Calculated properties

Rb$_{3}$CrO$_{8}$ (I-42m, no. 121) / vdW-DF2 (remark: doubtful) / hole mass (harmonic mean over directions): 5.101 m_e
SnGe$_{3}$Se$_{3}$Te (Pm, no. 6), +1.12% [010]/[100] shear strain / r2SCAN+rVV10 / hole mass (harmonic mean over directions): 0.384 m_e / energy relative to the unstrained cell: 0.371 meV/atom / shear stress: 0.405 GPa
ZrMnRhGe (F-43m) / MS2 / hole mass (harmonic mean over directions): 0.353 m_e
CsAuBr2 (P4/nmm) / optB88-vdW / hole mass (harmonic mean over directions): 1.290 m_e
tetragonal SrZrO3 (I4/mcm) / TASK (remark: doubtful) / hole mass (harmonic mean over directions): 2.541 m_e
S (C2/c, no. 15), under 6 GPa / rev-vdW-DF2 / hole mass (harmonic mean over directions): 1.071 m_e
C$_{4}$H$_{14}$Cl$_{2}$CoN$_{2}$O$_{6}$ (P2$_{1}$/c, no. 14) / WC (remark: doubtful) / hole mass (harmonic mean over directions): 6.444 m_e
In2Al3P4Sb (Imm2) / DFT (r2SCAN) / hole mass (harmonic mean over directions): 0.347 m_e / shear modulus (Hill average): 40.19 GPa / Young's modulus (Hill average): 102.0 GPa / Poisson's ratio (Hill average): 0.268 / Vickers hardness (empirical estimate): 6.069 GPa
C$_{6}$H$_{4}$Br$_{2}$O$_{2}$Se (Pc, no. 7) / r2SCAN+D3(BJ)-ATM (remark: doubtful) / hole mass (harmonic mean over directions): 5.288 m_e
double perovskite Ba2YSbO6 (Fm-3m) / DFT-PBEsol (remark: doubtful) / hole mass (harmonic mean over directions): 1.256 m_e
ScOCl (C2/m, no. 12) / r2SCAN+D3(BJ) (remark: doubtful) / hole mass (harmonic mean over directions): 1.510 m_e
LuAgS$_{2}$ (I4$_{1}$md, no. 109), under 6 GPa / SCAN / hole mass (harmonic mean over directions): 0.457 m_e
SrCaS$_{2}$O$_{8}$ (R-3, no. 148), +0.8% [0001] uniaxial strain / WC / hole mass (harmonic mean over directions): 2.715 m_e
CsAlSe$_{2}$ (C2/c, no. 15), at the lattice parameters of CsGaSe$_{2}$ / DFT (r2SCAN) / hole mass (harmonic mean over directions): 1.564 m_e / shear modulus (Hill average): 7.63 GPa / Young's modulus (Hill average): 19.47 GPa / Poisson's ratio (Hill average): 0.275 / longitudinal speed of sound in a polycrystal: 2.553 km/s
SnH$_{7}$N$_{3}$O$_{3}$ (P2$_{1}$/c, no. 14) / TM / hole mass (harmonic mean over directions): 3.394 m_e
Ca$_{4}$SnGeTe$_{6}$ (C2/m, no. 12) / revTPSS / hole mass (harmonic mean over directions): 0.328 m_e